{"compound": "cubic TiV₂O₄", "space_group": "Fd3̄m", "method": "r²SCAN+U shifted to the HSE06 gap", "linear absorption coefficient (direct transitions, 589 nm) [per μm]": 0.00, "ideal solar conversion efficiency of a 0.5 micron thick PV cell without phonon-assisted absorption [%]": 17.8}
{"compound": "cubic LiNbIrAl", "space_group": "F4̄3m", "method": "r²SCAN shifted to the HSE06 gap", "linear absorption coefficient (direct transitions, 589 nm) [per μm]": 34, "ideal solar conversion efficiency of a 0.5 micron thick PV cell without phonon-assisted absorption [%]": 9.0}
{"compound": "cubic Tl₃SbSe₃", "space_group": "P2₁3", "method": "r²SCAN+rVV10 shifted to the HSE06 gap", "linear absorption coefficient (direct transitions, 589 nm) [per μm]": 7.1, "ideal solar conversion efficiency of a 0.5 micron thick PV cell without phonon-assisted absorption [%]": 24.8}
{"compound": "cubic Ra₂NpPuO₆", "space_group": "Fm3̄m", "method": "r²SCAN shifted to the HSE06 gap", "linear absorption coefficient (direct transitions, 589 nm) [per μm]": 0.00, "ideal solar conversion efficiency of a 0.5 micron thick PV cell without phonon-assisted absorption [%]": 5.2}
{"compound": "3C-silicon carbide", "space_group": "F4̄3m", "method": "r²SCAN shifted to the HSE06 gap", "linear absorption coefficient (direct transitions, 589 nm) [per μm]": 0.00, "ideal solar conversion efficiency of a 0.5 micron thick PV cell without phonon-assisted absorption [%]": 0.0}
{"compound": "cubic Fr₂NaMoI₆", "space_group": "Fm3̄m", "method": "r²SCAN+U+rVV10 shifted to the HSE06 gap", "linear absorption coefficient (direct transitions, 589 nm) [per μm]": 0.00, "ideal solar conversion efficiency of a 0.5 micron thick PV cell without phonon-assisted absorption [%]": 3.7}
{"compound": "cubic RbAsCl₆", "space_group": "F4̄3m", "method": "r²SCAN+rVV10 shifted to the HSE06 gap", "linear absorption coefficient (direct transitions, 589 nm) [per μm]": 0.00, "ideal solar conversion efficiency of a 0.5 micron thick PV cell without phonon-assisted absorption [%]": 6.9}
{"compound": "Fr2NaTlI6", "space_group": "Fm-3m", "method": "r²SCAN+rVV10 shifted to the HSE06 gap", "linear absorption coefficient (direct transitions, 589 nm) [per μm]": 11, "ideal solar conversion efficiency of a 0.5 micron thick PV cell without phonon-assisted absorption [%]": 15.9}
{"compound": "cubic NaLiTlSb", "space_group": "F4̄3m", "method": "r²SCAN shifted to the HSE06 gap", "linear absorption coefficient (direct transitions, 589 nm) [per μm]": 120, "ideal solar conversion efficiency of a 0.5 micron thick PV cell without phonon-assisted absorption [%]": 21.2}
{"compound": "Cs4PbU3S12", "space_group": "Im-3m", "method": "r²SCAN+rVV10 shifted to the HSE06 gap", "linear absorption coefficient (direct transitions, 589 nm) [per μm]": 31, "ideal solar conversion efficiency of a 0.5 micron thick PV cell without phonon-assisted absorption [%]": 32.8}
{"compound": "cubic Sm₃Au₃Sb₄", "space_group": "I4̄3d", "method": "r²SCAN+rVV10 shifted to the HSE06 gap", "linear absorption coefficient (direct transitions, 589 nm) [per μm]": 80, "ideal solar conversion efficiency of a 0.5 micron thick PV cell without phonon-assisted absorption [%]": 22.7}
{"compound": "cubic Sr₄HfP₄", "space_group": "P4̄3n", "method": "r²SCAN+rVV10 shifted to the HSE06 gap", "linear absorption coefficient (direct transitions, 589 nm) [per μm]": 0.00, "ideal solar conversion efficiency of a 0.5 micron thick PV cell without phonon-assisted absorption [%]": 17.1}
{"compound": "rhombohedral RaF₄", "space_group": "R3̄m", "method": "r²SCAN shifted to the HSE06 gap", "linear absorption coefficient (direct transitions, 589 nm) [per μm]": 0.00, "ideal solar conversion efficiency of a 0.5 micron thick PV cell without phonon-assisted absorption [%]": 4.6}
{"compound": "Rb2AgRhCl6", "space_group": "Fm-3m", "method": "r²SCAN+rVV10 shifted to the HSE06 gap", "linear absorption coefficient (direct transitions, 589 nm) [per μm]": 0.00, "ideal solar conversion efficiency of a 0.5 micron thick PV cell without phonon-assisted absorption [%]": 4.4}
{"compound": "BiCu7O12", "space_group": "Im-3", "method": "r²SCAN shifted to the HSE06 gap", "linear absorption coefficient (direct transitions, 589 nm) [per μm]": 49, "ideal solar conversion efficiency of a 0.5 micron thick PV cell without phonon-assisted absorption [%]": 21.4}
{"compound": "cubic BaSrNbWO₆", "space_group": "F4̄3m", "method": "r²SCAN+U shifted to the HSE06 gap", "linear absorption coefficient (direct transitions, 589 nm) [per μm]": 44, "ideal solar conversion efficiency of a 0.5 micron thick PV cell without phonon-assisted absorption [%]": 0.8}
{"compound": "Li3VSe4", "space_group": "P-43m", "method": "r²SCAN+rVV10 shifted to the HSE06 gap", "linear absorption coefficient (direct transitions, 589 nm) [per μm]": 0.00, "ideal solar conversion efficiency of a 0.5 micron thick PV cell without phonon-assisted absorption [%]": 4.2}
{"compound": "TbN", "space_group": "Fm-3m", "method": "r²SCAN shifted to the HSE06 gap", "linear absorption coefficient (direct transitions, 589 nm) [per μm]": 22, "ideal solar conversion efficiency of a 0.5 micron thick PV cell without phonon-assisted absorption [%]": 19.4}
{"compound": "cubic lead polonide", "space_group": "Fm3̄m", "method": "r²SCAN+rVV10 shifted to the HSE06 gap", "linear absorption coefficient (direct transitions, 589 nm) [per μm]": 160, "ideal solar conversion efficiency of a 0.5 micron thick PV cell without phonon-assisted absorption [%]": 18.5}
{"compound": "Nowotny–Juza lithium zinc phosphide", "method": "r²SCAN shifted to the HSE06 gap", "linear absorption coefficient (direct transitions, 589 nm) [per μm]": 0.00, "ideal solar conversion efficiency of a 0.5 micron thick PV cell without phonon-assisted absorption [%]": 6.8}
{"compound": "cubic lead titanium oxide", "space_group": "Pm3̄m", "method": "r²SCAN shifted to the HSE06 gap", "linear absorption coefficient (direct transitions, 589 nm) [per μm]": 0.00, "ideal solar conversion efficiency of a 0.5 micron thick PV cell without phonon-assisted absorption [%]": 2.0}
{"compound": "cubic VFeCoBe", "space_group": "F4̄3m", "method": "r²SCAN shifted to the HSE06 gap", "linear absorption coefficient (direct transitions, 589 nm) [per μm]": 47, "ideal solar conversion efficiency of a 0.5 micron thick PV cell without phonon-assisted absorption [%]": 33.2}
{"compound": "Sr2CoTiO6", "space_group": "Fm-3m", "method": "r²SCAN+U shifted to the HSE06 gap", "linear absorption coefficient (direct transitions, 589 nm) [per μm]": 0.050, "ideal solar conversion efficiency of a 0.5 micron thick PV cell without phonon-assisted absorption [%]": 13.0}
{"compound": "half-Heusler yttrium platinum antimonide", "method": "r²SCAN shifted to the HSE06 gap", "linear absorption coefficient (direct transitions, 589 nm) [per μm]": 27, "ideal solar conversion efficiency of a 0.5 micron thick PV cell without phonon-assisted absorption [%]": 24.5}
{"compound": "cubic Rb₄TlZn₃F₁₂", "space_group": "Im3̄m", "method": "r²SCAN shifted to the HSE06 gap", "linear absorption coefficient (direct transitions, 589 nm) [per μm]": 0.00, "ideal solar conversion efficiency of a 0.5 micron thick PV cell without phonon-assisted absorption [%]": 14.7}
{"compound": "cubic potassium hexabromotellurate", "method": "r²SCAN+rVV10 shifted to the HSE06 gap", "linear absorption coefficient (direct transitions, 589 nm) [per μm]": 0.00, "ideal solar conversion efficiency of a 0.5 micron thick PV cell without phonon-assisted absorption [%]": 6.9}
{"compound": "cubic K₂SBr₆", "space_group": "Fm3̄m", "method": "r²SCAN+rVV10 shifted to the HSE06 gap", "linear absorption coefficient (direct transitions, 589 nm) [per μm]": 0.00, "ideal solar conversion efficiency of a 0.5 micron thick PV cell without phonon-assisted absorption [%]": 13.3}
{"compound": "(NH4)2PdBr6", "space_group": "Fm-3m", "method": "r²SCAN+rVV10 shifted to the HSE06 gap", "linear absorption coefficient (direct transitions, 589 nm) [per μm]": 11, "ideal solar conversion efficiency of a 0.5 micron thick PV cell without phonon-assisted absorption [%]": 15.4}
{"compound": "cubic Li₃UN₃", "space_group": "Pm3̄m", "method": "r²SCAN shifted to the HSE06 gap", "linear absorption coefficient (direct transitions, 589 nm) [per μm]": 0.021, "ideal solar conversion efficiency of a 0.5 micron thick PV cell without phonon-assisted absorption [%]": 5.4}
{"compound": "cubic Cu₆ZrWS₈", "space_group": "F4̄3m", "method": "r²SCAN shifted to the HSE06 gap", "linear absorption coefficient (direct transitions, 589 nm) [per μm]": 0.00, "ideal solar conversion efficiency of a 0.5 micron thick PV cell without phonon-assisted absorption [%]": 10.6}
{"compound": "sulvanite-type copper tantalum telluride", "method": "r²SCAN+rVV10 shifted to the HSE06 gap", "linear absorption coefficient (direct transitions, 589 nm) [per μm]": 0.00, "ideal solar conversion efficiency of a 0.5 micron thick PV cell without phonon-assisted absorption [%]": 12.1}
{"compound": "cubic CoSbSe", "space_group": "P2₁3", "method": "r²SCAN shifted to the HSE06 gap", "linear absorption coefficient (direct transitions, 589 nm) [per μm]": 50, "ideal solar conversion efficiency of a 0.5 micron thick PV cell without phonon-assisted absorption [%]": 29.2}